DFT results

a Ge dangling bond (backed by three Ge) with P in place of the Ge near the interface of HfO2 on Ge(001), 0.6 Å into the Ge from interface 2, the lower (001) face of Ge against HfO2 by HSE06 (remark: one site in one model; includes a wider rearrangement of the stack; not checked against measurements) => passivation reaction energy (negative if exothermic) exchanging atoms with black P and Ge (Fermi level at mid-gap of Ge) -0.64 eV
Ge dangling bond (backed by two Si and one Ge) with P in place of the Ge near the interface of SiO2 on relaxed Si0.5Ge0.5(001), at a depth of 0.9 Å in the Si0.5Ge0.5 from interface 1 by HISS (remark: one site in one model; not checked against measurements) => passivation reaction energy (negative if exothermic) exchanging atoms with black P and Ge (Fermi level at mid-gap of Si0.5Ge0.5) -1.20 eV